DFT results

crystal, space group, case, functional, remark, thermopower S with 1e+18 carriers/cm³ at room temperature [μV/K], thermopower S with 1e+19 carriers/cm³ at room temperature [μV/K], thermopower S with 1e+20 carriers/cm³ at room temperature [μV/K], thermopower S with 1e+21 carriers/cm³ at room temperature [μV/K]
BiGa2O6As, C2/c, holes, r2SCAN + spin-orbit coupling, -, 707, 509, 312, 124
SnAg2Te3, Cmc2_1, electrons, r2SCAN + spin-orbit coupling, "The undoped crystal's own electrons and holes change the coefficient by 10 μV/K or more up to 10¹⁹ per cm³ at 600 K and up to 10²⁰ at 900 K, and the second set's often at heavier doping and lower temperature too. Those values hang on the gap, and on giving electrons and holes the same relaxation time. r2SCAN usually makes a gap too narrow. HSE06 gives these bands a gap of 0.38 eV", -136, -89, -100, -37
In2CaSr2As4, C2/m, electrons, HSE06 + spin-orbit coupling, -, -401, -209, -82, -22
Bi2ErO4Br, P4/mmm, holes, HSE06, -, 556, 359, 175, 65